r2SCAN with the coupling to phonons predicts that FeNiSi4 (iron nickel silicide) in No. 123 has a r2SCAN Sommerfeld coefficient of 6.89 mJ/(mol K²).
r2SCAN+U gives MgMn(BO3)2 in No. 148 a mass density of 3.75 g/cm^3 and a decomposition energy (negative if stable) of 8 meV per atom.
r2SCAN predicts that Nb19Ge5 in Pmmm has a mass density of 8.54 g/cm^3, a decomposition energy (negative if stable) of 30 meV per atom, a cohesive energy of the solid of 6.19 eV per atom and a DOS(EF) of 1.12 per eV per atom.
r2SCAN+U gives CuVO3 (copper vanadium oxide) in No. 161 a bulk modulus B0 of 136 GPa.
phonons alone in r2SCAN, at 300 K predicts that Cr5C4N in Amm2 (spin-orbit: if heavy) has an intrinsic (phonon-limited) resistivity ρ at 300 K of 8.69 uOhm cm and an electron λ_mfp (300 K, r2SCAN, any SOC correction applied) of 24.1 nm.
HSE06 gives HfAl4C4 (hafnium aluminum carbide) in No. 166 (temperature: 300) a lattice contribution to the thermal conductivity at 300 K, maximum over all directions (Boltzmann transport, HSE06) of 26.69 W/m-K, an isotropic average of κl at 300 K in the absence of isotopic disorder (HSE06 Boltzmann transport calculation) of 21.16 W/m-K, a proportion of heat-carrying phonon scattering due to 4-phonon interactions at 300 K (Peierls-Boltzmann equation, HSE06 hybrid functional) of 3.2 %, a Λ50 at 300 K (phonon BTE, HSE06) of 33.5 nm, a lattice thermal conductivity κa at 300 K (Boltzmann transport, HSE06 hybrid functional) of 26.69 W/m-K and a κph,b (300 K, HSE06 BTE) of 26.69 W/m-K.
r2SCAN+rVV10 gives WSeS in P-6m2 (temperature: 300) a lattice thermal conductivity along the most conductive direction at 300 K (dispersion-corrected r2SCAN) of 108.6 W/m-K, a direction-averaged phonon thermal conductivity of the isotopically pure crystal at 300 K from the Boltzmann transport equation with r2SCAN of 89.28 W/m-K, a four-phonon scattering fraction for heat-carrying modes at 300 K from the Boltzmann transport equation with r2SCAN of 3.7 %, a phonon mean free path at 50% cumulative lattice thermal conductivity at 300 K (BTE, r2SCAN) of 285.8 nm, a κph,a (300 K, r2SCAN BTE) of 108.61 W/m-K and a phonon thermal conductivity along b at 300 K from r²SCAN Boltzmann transport calculations of 108.61 W/m-K.
r2SCAN+rVV10, from the Fermi surface gives Li2Sr3Ge3 (lithium strontium germanide) in No. 63 an average unscreened plasma frequency of 2.27 eV.
HSE06 gives TaVO4 in I41md (temperature: 300) a proportion of heat-carrying phonon scattering due to 4-phonon interactions at 300 K (Peierls-Boltzmann equation, HSE06 hybrid functional) of 5.3 % and a Λ50 at 300 K (phonon BTE, HSE06) of 74.0 nm.
r2SCAN+rVV10 predicts that LuCuCdZnTe4 in No. 160 has a bulk modulus B0 of 51 GPa.
r2SCAN's bands fitted to HSE06's (with spin-orbit coupling) gives AgP2 (silver phosphide) in No. 14 (temperature: 600, bands: hse06, carriers: holes, doping: 19) an input bandgap (HSE06+SOC) of 1.23 eV.
r2SCAN gives SrCdO2 in R-3m (carriers: electrons, per-atom: 0.1) a SC transition temperature (r2SCAN, electron-doped, 0.1 e⁻/atom) of 16.9 K, a r2SCAN superconducting transition temperature from anisotropic theory with 0.1 added electrons per atom of 16.7 K, a r2SCAN λep at 0.1 e⁻/atom doping of 1.18 and a logarithmic moment ω_log of the r2SCAN Eliashberg spectral function at a doping level of 0.1 e⁻/atom of 16.0 meV.
r2SCAN predicts that LaOSe in Cmce has a magnetization M of 0.00 μB per atom.
Boltzmann equation in r2SCAN+U, with Mg's mass set to 58.7 predicts that Mg2FeF6 (magnesium iron fluoride) in No. 136 (temperature: 300, mass of: Mg, mass: 58.7) has a r2SCAN+U BTE mode-averaged phonon linewidth normalized by frequency at 300 K with mass substitution on one element of 1.78 %, a relative coherence contribution to the lattice thermal conductivity at 300 K (BTE, r2SCAN+U, mass of one element modified) of 6.78 %, a four-phonon scattering fraction for heat-carrying phonons at 300 K (BTE, r2SCAN+U, one element's mass changed) of 7.7 % and a κ-weighted median phonon MFP at 300 K with mass substitution on one element (Boltzmann transport, r2SCAN with Hubbard U) of 21.0 nm.
Boltzmann equation in PET-OMat, on a structure that the potential relaxed and DFT didn't gives CuVO2 (copper vanadium oxide) in No. 166 (temperature: 300) a relative coherence contribution to the lattice thermal conductivity at 300 K (BTE, machine-learned potential) of 1.16 %, a τ_4ph⁻¹/τ_tot⁻¹ for heat-carrying phonons at T = 300 K (machine-learned potential, Boltzmann equation) of 17.4 %, a MFP below which phonons contribute 50% of κ_lat at 300 K (ML potential, BTE) of 18.4 nm, a lattice thermal conductivity κa at 300 K (Boltzmann transport, ML potential) of 13.55 W/m-K, a κL along b at 300 K (BTE, MLIP) of 13.55 W/m-K and a lattice contribution to the c-axis thermal conductivity at 300 K from Boltzmann transport theory with a machine learning potential (MLP) of 23.08 W/m-K.
Boltzmann equation in PET-MAD, on a structure that the potential relaxed and DFT didn't predicts that Ag2CuAuO4 in P-1 (temperature: 300) has a mean lattice thermal conductivity κL at 300 K (BTE, machine learning potential) of 7.13 W/m-K, a MLIP-BTE lattice thermal conductivity κL in the best-conducting direction at 300 K of 8.54 W/m-K, a lattice contribution to the thermal conductivity at 300 K, minimized over direction (Boltzmann equation, ML interatomic potential) of 5.55 W/m-K, a κph anisotropy ratio (max/min, 300 K, MLFF + BTE) of 1.54, a Tr(κL)/3 of the isotope-pure crystal at 300 K from the phonon Boltzmann equation with an ML interatomic potential of 7.22 W/m-K and a mean frequency-normalised phonon linewidth at 300 K from MLIP-based Boltzmann transport of 1.49 %.